DFT results

compound; space group; system; method; result
SbVS4; #156; -3% biaxial strain in the (0001) plane; vdW-DF-cx; "density of states within about 0.2 eV of the Fermi level 0.442 states/eV per atom; spin polarisation near the Fermi level 20.55 %; largest spin moment on one atom 1.033 μB"
TiAl2 intermetallic; #65; -; r²SCAN+rVV10; density of states within about 0.2 eV of the Fermi level 0.406 states/eV per atom